DFT results

Formula & Symmetry & Functional & Result \\
\hline
Li18Rh4Be3H15 & I4mm & r²SCAN & formation energy -0.4 eV per atom \\
Be$_3$Ni$_8$Mn$_2$Th$_4$Si$_3$As$_4$N$_4$ & No. 139 & r²SCAN & ρ$_{calc}$ 8.07 g/cm³; energy above the lowest-energy combination of other phases 61 meV atom⁻¹; E$_{coh}$ 5.40 eV per atom; N(E$_F$) 0.28 per eV per atom \\
NbPTe3Se & C2/c & r2SCAN+rVV10 & ρ$_{calc}$ 6.21 g/cm³; energy above the lowest-energy combination of other phases 102 meV atom⁻¹; E$_{coh}$ 3.77 eV per atom; N(E$_F$) 0.40 per eV per atom \\
SrPtSe2 & Immm & r²SCAN & volume 24 Å³ per atom \\